Relaxed structures from a DFT study of interstitial H near the interface of pseudomorphic Ge on Si(001)

They can include metastable forms and reference structures, such as a clean host or a free molecule. Learned potentials proposed many of the starting structures, and made any amorphous part.

A periodic cell (Ge240HSi240, charge -1), relaxed in HSE06:
481
Lattice="12.174 12.174 0 -12.174 12.174 0 0 0 33.8162" pbc="T T T"
Ge -0.608 1.827 0.701
Ge 3.044 3.044 0.702
Ge -1.826 5.48 0.699
Ge 1.827 6.696 0.702
Ge -6.695 7.913 0.701
Ge 5.478 7.913 0.702
Ge -3.043 9.13 0.7
Ge 9.131 9.131 0.702
Ge 0.61 10.348 0.7
Ge -7.914 11.566 0.701
Ge 4.263 11.565 0.7
Ge -4.263 12.785 0.7
Ge 7.914 12.783 0.701
Ge -0.609 14.001 0.701
Ge 3.044 15.219 0.7
Ge -5.478 16.436 0.702
Ge 6.696 16.436 0.7
Ge -1.826 17.653 0.701
Ge 1.826 18.868 0.699
Ge 0.609 22.523 0.701
Ge 0.001 0.002 2.167
Ge -1.216 3.655 2.164
Ge 2.436 4.87 2.168
Ge -6.086 6.088 2.167
Ge 6.086 6.087 2.168
Ge -2.434 7.305 2.167
Ge 1.218 8.522 2.167
Ge -7.305 9.739 2.165
Ge 4.87 9.74 2.168
Ge -3.655 10.957 2.162
Ge 8.522 10.958 2.167
Ge 0.001 12.174 2.164
Ge -8.521 13.392 2.168
Ge 3.655 13.392 2.163
Ge -4.869 14.61 2.168
Ge 7.305 14.611 2.165
Ge -1.217 15.827 2.167
Ge 2.436 17.044 2.166
Ge -2.436 19.479 2.167
Ge 1.216 20.694 2.163
Ge -3.042 3.048 3.624
Ge 0.608 4.261 3.627
Ge 4.261 5.479 3.63
Ge -4.26 6.696 3.628
Ge -0.608 7.912 3.629
Ge 3.044 9.13 3.628
Ge -5.479 10.348 3.625
Ge 6.696 10.348 3.628
Ge -1.829 11.567 3.62
Ge 10.349 11.567 3.627
Ge -10.347 12.785 3.629
Ge 1.83 12.782 3.622
Ge -6.696 14.001 3.629
Ge 5.479 14.003 3.625
Ge -3.043 15.219 3.628
Ge 0.61 16.436 3.627
Ge 4.262 17.653 3.628
Ge -4.261 18.871 3.628
Ge -0.608 20.088 3.625
Ge 3.042 21.301 3.623
Ge 1.219 2.438 5.091
Ge -3.65 4.87 5.09
Ge 0.003 6.086 5.091
Ge 3.652 7.305 5.092
Ge -4.871 8.523 5.088
Ge 7.304 8.522 5.091
Ge -1.224 9.743 5.082
Ge -9.742 10.951 5.083
Ge 2.435 10.959 5.087
Ge -6.085 12.173 5.088
Ge 6.088 12.178 5.086
Ge -2.432 13.39 5.086
Ge 9.744 13.398 5.085
Ge 1.224 14.608 5.083
Ge -7.304 15.827 5.093
Ge 4.87 15.827 5.09
Ge -3.653 17.045 5.091
Ge 0.001 18.262 5.088
Ge 3.652 19.479 5.089
Ge -1.217 21.913 5.088
Ge 0.6 10.353 6.541
Ge -7.916 11.556 6.541
Ge 4.262 11.569 6.548
Ge -4.257 12.783 6.548
Ge 7.917 12.792 6.543
Ge -0.601 13.997 6.543
Ge -0.607 1.828 6.553
Ge 3.043 3.047 6.556
Ge -1.824 5.477 6.553
Ge 1.828 6.692 6.556
Ge -6.696 7.914 6.552
Ge 5.479 7.914 6.555
Ge -3.045 9.131 6.551
Ge 9.132 9.131 6.551
Ge 3.044 15.219 6.552
Ge -5.478 16.436 6.555
Ge 6.697 16.436 6.552
Ge -1.825 17.656 6.551
Ge 1.826 18.871 6.552
Ge 0.608 22.522 6.551
Ge -1.211 3.654 8.019
Ge 2.449 4.874 8.027
Ge -6.088 6.087 8.014
Ge 6.081 6.086 8.019
Ge -2.437 7.304 8.013
Ge 1.205 8.529 7.998
Ge -7.302 9.74 8.015
Ge 4.864 9.743 8.01
Ge -3.651 10.957 8.014
Ge 8.525 10.968 8.001
Ge 0.002 12.175 8.014
Ge 12.171 12.172 8.014
Ge -8.527 13.378 7.999
Ge 3.652 13.392 8.014
Ge -4.871 14.604 8.011
Ge 7.306 14.61 8.015
Ge -1.209 15.822 8
Ge 2.432 17.045 8.015
Ge -2.435 19.48 8.016
Ge 1.218 20.698 8.015
Ge -3.04 3.042 9.478
Ge 0.616 4.263 9.483
Ge 4.27 5.482 9.504
Ge -4.261 6.693 9.477
Ge -0.609 7.911 9.472
Ge -9.129 9.134 9.477
Ge 3.027 9.128 9.455
Ge -5.475 10.348 9.48
Ge 6.7 10.362 9.457
Ge -1.824 11.565 9.477
Ge 10.345 11.563 9.478
Ge -10.349 12.783 9.473
Ge 1.826 12.785 9.48
Ge -6.71 13.993 9.456
Ge 5.479 14.001 9.477
Ge -3.031 15.21 9.458
Ge 0.604 16.44 9.477
Ge 4.259 17.655 9.477
Ge -4.261 18.87 9.477
Ge -0.607 20.09 9.478
Ge 1.225 2.432 10.943
Ge -3.651 4.868 10.94
Ge 0.005 6.093 10.943
Ge 3.653 7.332 10.939
Ge -4.865 8.52 10.939
Ge 7.341 8.555 10.917
Ge -1.213 9.737 10.938
Ge -9.734 10.961 10.94
Ge 2.437 10.952 10.932
Ge -6.086 12.181 10.933
Ge 6.086 12.173 10.939
Ge -2.434 13.392 10.938
Ge 9.74 13.389 10.941
Ge 1.214 14.613 10.938
Ge -7.287 15.806 10.94
Ge 4.868 15.828 10.938
Ge -3.604 17.041 10.918
Ge 0.002 18.267 10.944
Ge 3.655 19.482 10.94
Ge -1.213 21.915 10.944
Ge 5.493 8.01 12.347
Ge -5.409 16.368 12.348
Ge -0.608 1.828 12.402
Ge 3.05 3.048 12.404
Ge -1.822 5.472 12.402
Ge 1.833 6.697 12.404
Ge -6.692 7.915 12.402
Ge -3.037 9.123 12.401
Ge 0.613 10.349 12.401
Ge -7.907 11.57 12.401
Ge 4.256 11.571 12.403
Ge -4.259 12.777 12.403
Ge 7.913 12.777 12.403
Ge -0.612 14.006 12.403
Ge 3.039 15.226 12.401
Ge 6.695 16.433 12.401
Ge -1.82 17.678 12.416
Ge 1.828 18.878 12.402
Ge -3.025 21.291 12.416
Ge 0.614 22.526 12.402
H 4.361 5.513 12.627
Ge 5.71 5.962 13.566
Ge 0.002 0.002 13.865
Ge -1.233 3.644 13.87
Ge 2.425 4.867 13.867
Ge -6.086 6.087 13.863
Ge -2.429 7.299 13.864
Ge 1.217 8.52 13.863
Ge -7.311 9.739 13.863
Ge 4.889 9.765 13.879
Ge -3.654 10.947 13.86
Ge 8.52 10.95 13.864
Ge -0.005 12.175 13.86
Ge -8.524 13.394 13.864
Ge 3.64 13.397 13.86
Ge -4.838 14.601 13.878
Ge 7.292 14.602 13.862
Ge -1.224 15.833 13.863
Ge 2.431 17.05 13.864
Ge -2.522 19.451 13.906
Ge 1.194 20.693 13.867
Ge -4.488 18.795 15.203
Ge 0.594 4.256 15.321
Ge -4.259 6.696 15.323
Ge -0.606 7.912 15.329
Ge 3.053 9.12 15.319
Ge -5.484 10.35 15.323
Ge -1.831 11.567 15.323
Ge 10.348 11.562 15.322
Ge -10.347 12.786 15.328
Ge 1.82 12.78 15.324
Ge -6.694 14.016 15.319
Ge 5.468 13.993 15.324
Ge 9.114 15.21 15.324
Ge 0.604 16.439 15.323
Ge 4.26 17.653 15.323
Ge -0.651 20.075 15.31
Ge 3.03 21.303 15.32
Ge 4.213 5.463 15.39
Ge 6.714 10.335 15.351
Ge -3.036 15.24 15.351
Ge 1.211 2.438 16.792
Ge -3.654 4.868 16.789
Ge -0.004 6.081 16.792
Ge 3.654 7.315 16.821
Ge -4.871 8.523 16.787
Ge 7.325 8.463 16.762
Ge -1.219 9.741 16.788
Ge 2.439 10.949 16.782
Ge -9.742 10.956 16.79
Ge -6.088 12.184 16.782
Ge 6.091 12.171 16.792
Ge -2.432 13.397 16.791
Ge 9.737 13.388 16.789
Ge 1.215 14.61 16.787
Ge -7.297 15.82 16.822
Ge 4.868 15.824 16.787
Ge -3.672 17.105 16.762
Ge -0.011 18.265 16.787
Ge 3.648 19.48 16.787
Ge -1.224 21.905 16.787
Si -0.611 1.822 18.196
Si -1.829 5.48 18.196
Si 1.817 6.7 18.201
Si -6.698 7.914 18.192
Si 5.497 7.926 18.196
Si -3.045 9.132 18.194
Si 9.117 9.125 18.185
Si 0.61 10.348 18.191
Si -7.913 11.567 18.19
Si 4.261 11.564 18.193
Si -4.261 12.786 18.192
Si 7.913 12.783 18.198
Si -0.608 14 18.198
Si -9.135 15.209 18.201
Si 3.041 15.218 18.192
Si -5.456 16.438 18.196
Si 6.693 16.435 18.193
Si -1.841 17.65 18.185
Si 1.819 18.87 18.189
Si 0.603 22.518 18.19
Si -1.219 3.652 19.546
Si 2.434 4.87 19.546
Si 6.087 6.088 19.542
Si -2.439 7.305 19.548
Si -7.305 9.741 19.543
Si 4.872 9.74 19.548
Si -3.654 10.959 19.544
Si 8.52 10.951 19.544
Si 0.003 12.173 19.546
Si 12.169 12.169 19.547
Si 3.651 13.391 19.544
Si -4.867 14.611 19.548
Si 7.305 14.61 19.547
Si -1.221 15.831 19.542
Si 2.43 17.045 19.543
Si 6.084 18.261 19.545
Si -2.435 19.479 19.541
Si 1.215 20.695 19.545
Si 1.21 8.523 19.551
Si -8.527 13.386 19.551
Si -3.044 3.045 20.906
Si 0.608 4.261 20.903
Si 4.262 5.479 20.902
Si -4.265 6.697 20.905
Si -0.615 7.915 20.908
Si -9.132 9.131 20.901
Si 3.042 9.131 20.903
Si -5.48 10.349 20.903
Si 6.695 10.351 20.906
Si -1.826 11.566 20.902
Si 10.343 11.563 20.905
Si -10.353 12.777 20.906
Si 1.827 12.782 20.905
Si -6.696 14 20.902
Si 5.477 14 20.903
Si -3.041 15.216 20.906
Si 0.605 16.434 20.902
Si 4.257 17.653 20.902
Si -4.261 18.87 20.901
Si -0.612 20.086 20.902
Si 1.216 2.434 22.26
Si -3.654 4.871 22.261
Si -0.002 6.087 22.261
Si 3.651 7.304 22.259
Si -4.873 8.523 22.261
Si 7.304 8.521 22.259
Si -1.221 9.741 22.263
Si -9.742 10.954 22.263
Si 2.435 10.956 22.261
Si -6.089 12.175 22.26
Si 6.087 12.176 22.262
Si -2.433 13.391 22.261
Si 9.739 13.391 22.261
Si 1.217 14.609 22.26
Si -7.306 15.826 22.259
Si 4.868 15.827 22.259
Si -3.653 17.045 22.259
Si -0.001 18.261 22.259
Si 3.65 19.479 22.259
Si -1.219 21.912 22.261
Si -0.61 1.827 23.618
Si 3.043 3.043 23.616
Si -1.827 5.479 23.618
Si 1.825 6.696 23.616
Si -6.698 7.914 23.617
Si 5.477 7.913 23.616
Si -3.047 9.132 23.619
Si 9.129 9.13 23.618
Si 0.607 10.349 23.618
Si -7.915 11.565 23.617
Si 4.261 11.566 23.618
Si -4.261 12.783 23.617
Si 7.913 12.784 23.619
Si -0.608 14 23.618
Si 3.043 15.217 23.618
Si -5.479 16.435 23.616
Si 6.694 16.436 23.617
Si -1.827 17.652 23.617
Si 1.824 18.87 23.616
Si 0.606 22.52 23.619
Si -0.001 0 24.974
Si -1.218 3.653 24.975
Si 2.434 4.87 24.973
Si -6.088 6.088 24.974
Si 6.086 6.087 24.973
Si -2.436 7.306 24.975
Si 1.216 8.522 24.974
Si -7.306 9.74 24.975
Si 4.869 9.739 24.974
Si -3.654 10.958 24.976
Si 8.521 10.957 24.974
Si 0 12.174 24.975
Si -8.523 13.392 24.974
Si 3.652 13.392 24.975
Si -4.87 14.609 24.973
Si 7.304 14.61 24.975
Si -1.218 15.826 24.974
Si 2.434 17.044 24.974
Si -2.436 19.478 24.974
Si 1.216 20.695 24.975
Si -3.044 3.045 26.332
Si 0.608 4.262 26.331
Si 4.26 5.479 26.33
Si -4.262 6.696 26.331
Si -0.609 7.914 26.331
Si -9.132 9.131 26.332
Si 3.043 9.131 26.331
Si -5.48 10.349 26.332
Si 6.695 10.348 26.331
Si -1.827 11.566 26.331
Si 10.347 11.566 26.331
Si -10.349 12.783 26.331
Si 1.826 12.783 26.332
Si -6.696 14 26.33
Si 5.478 14 26.332
Si -3.044 15.218 26.331
Si 0.608 16.435 26.331
Si 4.26 17.653 26.331
Si -4.262 18.869 26.331
Si -0.61 20.086 26.332
Si 1.217 2.436 27.688
Si -3.653 4.871 27.688
Si 0 6.088 27.688
Si 3.652 7.305 27.687
Si -4.87 8.523 27.688
Si 7.304 8.522 27.688
Si -1.218 9.74 27.688
Si -9.74 10.957 27.688
Si 2.435 10.957 27.688
Si -6.088 12.175 27.688
Si 6.087 12.174 27.688
Si -2.436 13.392 27.688
Si 9.739 13.392 27.688
Si 1.217 14.609 27.688
Si -7.305 15.827 27.687
Si 4.869 15.827 27.688
Si -3.653 17.044 27.688
Si -0.001 18.261 27.689
Si 3.651 19.479 27.688
Si -1.218 21.913 27.688
Si -0.609 1.827 29.045
Si 3.043 3.044 29.044
Si -1.826 5.479 29.045
Si 1.826 6.696 29.045
Si -6.696 7.914 29.045
Si 5.478 7.913 29.045
Si -3.044 9.131 29.045
Si 9.13 9.13 29.045
Si 0.609 10.349 29.045
Si -7.914 11.566 29.045
Si 4.261 11.566 29.045
Si -4.262 12.783 29.045
Si 7.913 12.783 29.045
Si -0.609 14 29.045
Si 3.043 15.218 29.045
Si -5.479 16.435 29.045
Si 6.695 16.435 29.045
Si -1.827 17.652 29.045
Si 1.825 18.87 29.045
Si 0.608 22.522 29.045
Si 0 0.001 30.402
Si -1.217 3.653 30.402
Si 2.435 4.87 30.402
Si -6.087 6.088 30.401
Si 6.087 6.087 30.402
Si -2.435 7.305 30.402
Si 1.218 8.523 30.402
Si -7.305 9.74 30.402
Si 4.87 9.739 30.402
Si -3.653 10.957 30.402
Si 8.522 10.957 30.402
Si 0 12.175 30.402
Si -8.523 13.392 30.402
Si 3.652 13.392 30.402
Si -4.87 14.609 30.402
Si 7.304 14.609 30.402
Si -1.218 15.826 30.402
Si 2.434 17.044 30.402
Si -2.435 19.479 30.402
Si 1.217 20.696 30.402
Si -3.044 3.044 31.76
Si 0.609 4.262 31.76
Si 4.261 5.479 31.76
Si -4.261 6.696 31.759
Si -0.608 7.914 31.759
Si -9.131 9.131 31.76
Si 3.044 9.131 31.76
Si -5.479 10.349 31.76
Si 6.696 10.348 31.76
Si -1.826 11.566 31.76
Si 10.348 11.566 31.76
Si -10.348 12.784 31.76
Si 1.826 12.783 31.76
Si -6.697 14.001 31.759
Si 5.478 14 31.76
Si -3.044 15.218 31.76
Si 0.608 16.435 31.759
Si 4.261 17.653 31.759
Si -4.261 18.87 31.76
Si -0.609 20.088 31.76
Si 1.218 2.436 33.113
Si -3.652 4.871 33.111
Si 0.001 6.089 33.112
Si 3.652 7.305 33.113
Si -4.869 8.522 33.112
Si 7.304 8.522 33.113
Si -1.217 9.74 33.112
Si -9.739 10.958 33.112
Si 2.436 10.957 33.112
Si -6.088 12.175 33.112
Si 6.088 12.174 33.112
Si -2.435 13.392 33.112
Si 9.739 13.392 33.112
Si 1.217 14.61 33.112
Si -7.304 15.827 33.113
Si 4.87 15.827 33.112
Si -3.653 17.044 33.113
Si -0.001 18.26 33.111
Si 3.653 19.479 33.112
Si -1.217 21.914 33.113
